formula & space group & functional & remark & heat of formation [eV per atom] \\
\hline
BaMg6In2 & P4/mmm, no. 123 & HSE06 & - & -0.2 \\
In3SbSeS & Cmcm, no. 63 & PBEsol & - & -0.3 \\
KLiPdF6 & P312, no. 149 & WC & doubtful: it includes the strain energy of another functional's geometry & -2.1 \\
Cr2MoFe & Fm-3m, no. 225 & RPA@PBEsol & not the ground state; doubtful: it includes the strain energy of another functional's geometry & 0.2 \\
Na2NiZnO4 & P2/m, no. 10 & PBEsol & - & -1.3 \\
Pb4AsI5 & C2/m & r2SCAN & - & -0.7 \\
BaScS2F & P4/mmm, no. 123 & LDA & doubtful: it includes the strain energy of another functional's geometry & -2.8 \\
Ga3AlPAs3 & Pmm2, no. 25 & vdW-DF3-opt1 & doubtful: it includes the strain energy of another functional's geometry & -0.4 \\
Au2InSn & I-4m2, no. 119 & PBEsol & - & 0.0 \\
HfFeIrAl & F-43m & LDA & - & -0.8 \\
Ti4C3 & C2/m, no. 12 & rVV10 & doubtful: it includes the strain energy of another functional's geometry & -0.7 \\
Na2Tl3Br5 & C2/m, no. 12 & GAM & - & -1.2 \\
Cu2InGaSe2O2 & Fmm2, no. 42 & SevenNet-l3i5 (machine-learned potential) & - & -0.6 \\
Ga3Al2AsBi4 & Imm2, no. 44 & r2SCAN & - & -0.1 \\
Ca2Zn3La & P4/mmm, no. 123 & r2SCAN & - & -0.3 \\
Cd2SiGePAs3 & P1, no. 1 & HSE06 & - & -0.2 \\